We ran HSE06+D3 on Br3 I5 Li2 Y2 (space group Cm) and found that its mean distance from I to its 3 nearest neighbours is 2.969 Å and its mean distance from Br to its 3 nearest neighbours is 2.864 Å.